r²SCAN+D3(BJ) predicts that CSe2 (Pbcn, No. 60) has a volume of 29.7 A^3/atom.
PBEsol gives ordered Ta1.5Nb0.5O5 (Cm, No. 8) (at 8 GPa) a conduction-band effective mass of 0.75 m₀.
AM05 predicts that Mn4WHf (F-43m, No. 216) (remark: doubtful: the average over energy may be far from the value at the Fermi level itself, and can even change the other way) has a density of states N(E) averaged over approximately E_F ± 0.2 eV of 1.642 states/eV per atom.
PBEsol+SOC predicts that Ni5PdFe3Mn (Pmm2, No. 25) has a density of states N(E) averaged over approximately E_F ± 0.2 eV of 1.024 states/eV per atom, a maximum spin magnetic moment on a single atom of 2.714 Bohr magnetons and a magnitude of the largest atomic orbital magnetic moment of 0.055 Bohr magnetons.
MS0 predicts that AlCo2Si2 (P-3m1, No. 164) has a density of states N(E) averaged over approximately E_F ± 0.2 eV of 0.288 states/eV per atom.
HSE06 gives In2Si2O7 (C2/m, No. 12) a calculated band gap of 4.74 eV.
r²SCAN gives ordered Mg0.5Cd0.5S (P3m1, No. 156) a calculated band gap of 2.49 eV.
PBEsol predicts that Ni3Mn2 (I4/mmm, No. 139) (remark: not the ground state; doubtful: it relaxed to a cell whose proportions differ from the given one's by over 8%) has a net spin moment of 1.55 μ_B/atom.